{"compound": "InGaZnO₄ in the amorphous phase", "system": "Ga atom (bonded to 4 O; 3.25 Å from the defect) at an O vacancy holding one H (charge -1; as H on metal; the missing O was bonded to 1 In and 3 Zn; nearest metals Zn at 1.7 Å, Zn at 1.9 Å, Zn at 2.6 Å, In at 3.1 Å and Ga at 3.3 Å)", "method": "DFT (r2SCAN)", "remark": "such values missed their lab check; a learned potential made the glass; metals trap two of the electrons, and in HSE06 such forms are almost never as stable as charge +1", "quadrupole coupling C_Q of ⁷¹Ga [MHz]": 29.4, "field-gradient asymmetry η": 0.13}